Computed values

formula & case & method & remark & thermodynamically stable charge state over the entire 4H-SiC band gap [e] \\
\hline
C on Si's site near the interface of nitrided SiO2 on 4H-SiC(11-20) & 0.9 Å into the 4H-SiC from interface 2, at a site bonded to 1 C + 2 N + 1 O & TASK & one site in one model; shallow levels aren't counted & 0.00 \\